DFT results

With r²SCAN, we obtain for AgPdAl2O4 (10-17) (space group R-3m, no. 166) a specific surface energy of 1.34 J m⁻².
Calculations on Ti5N2 (31-1) (space group C2/c, no. 15) with r²SCAN yield a specific surface energy of 2.52 J m⁻².
Calculations on MoRuB4 (21-30) (space group P-6m2, no. 187) with r²SCAN yield a specific surface energy of 2.96 J m⁻².
Calculations on Sn4PS2Cl (111) (space group C2, no. 5) with r2SCAN+rVV10 yield a specific surface energy of 0.35 J m⁻².
With r²SCAN, we obtain for the (010) surface of AgAlSi2AsP3 (space group P1) (remark: may be polar) a specific surface energy of 0.90 J m⁻².
With r²SCAN, we obtain for Cs2RbHf3Ge3SbO16 (110) (space group Cc, no. 9) (remark: may be polar) a specific surface energy of 0.84 J m⁻².
Calculations on the (150) surface of LiSc2O3 (space group Immm) with r²SCAN yield a specific surface energy of 1.17 J m⁻².
Calculations on BaPt5 (21-30) (space group P6/mmm, no. 191) with r²SCAN yield a specific surface energy of 1.49 J m⁻².
With r2SCAN+rVV10, we obtain for NF3 (-111) (space group P-1, no. 2) a specific surface energy of 0.10 J m⁻².
Calculations on Sc2Si3 (101) (space group Fdd2, no. 43) with r²SCAN yield a specific surface energy of 1.27 J m⁻².
With r²SCAN, we obtain for Pd3S (101) (space group Cmcm, no. 63) a specific surface energy of 1.11 J m⁻².
Calculations on the (111) surface of Cd2In6Sn2AsP9 (space group C2) with r2SCAN+rVV10 (remark: may be polar) yield a specific surface energy of 0.91 J m⁻².
With r²SCAN, we obtain for Ba6ThO8 (110) (space group Fm-3m, no. 225) a specific surface energy of 0.69 J m⁻².
Calculations on MgSi(BO3)2 (11-26) (space group R-3, no. 148) with r²SCAN yield a specific surface energy of 1.17 J m⁻².
Calculations on the (130) surface of Ti3InO (space group Cmcm) with r²SCAN yield a specific surface energy of 1.57 J m⁻².
With r²SCAN, we obtain for ZnAlP2N5 (010) (space group Cm, no. 8) a specific surface energy of 1.60 J m⁻².